DFT results

Task: estimate the r2SCAN result for L12 Cu3Pt.
Answer: volume per atom 12.5 Å³ per atom

Q: What does r2SCAN give for CuRh2Zr (P4/mmm)?
A: The volume per atom is 14.8 Å³ per atom.